According to LDA on r2SCAN+rVV10 geometries, a freestanding Hf0.5Zr0.5O2 membrane with (100) faces and 4 cation layers, derived from the polar oIII polymorph (Pca2_1) (polar c axis, layer-by-layer Hf/Zr ordering, 2 adsorbed H2O per face per 26 Å² surface unit cell) (remark: not checked against measurements; sensitive to the arrangement of H) has a vacuum level at the polarization's positive face minus that at its negative face of -0.39 eV. At the r2SCAN on r2SCAN+rVV10 geometries level, a freestanding HfO2 membrane with (101) faces and 8 cation layers, derived from the polar oIII polymorph (Pca2_1) (P_s along c, 1 × (OH⁻ on the + face, H⁺ on the − face) adsorbed per cell of area 36 Å²) (remark: not checked against measurements; sensitive to the arrangement of H) shows a vacuum level at the polarization's positive face minus that at its negative face of 0.20 eV. According to r2SCAN+rVV10, a freestanding ZrO2 membrane with (001) faces and 6 cation layers, derived from the polar oIII polymorph (Pca2_1) (polar c axis, 1 HF adsorbed on each surface per 27 Å² cell, surfaces labeled by the as-cut polarization) (remark: not checked against measurements; the film left that phase as it relaxed, and what it became depends on the search; sensitive to the arrangement of H) has a vacuum level at the polarization's positive face minus that at its negative face of -0.20 eV.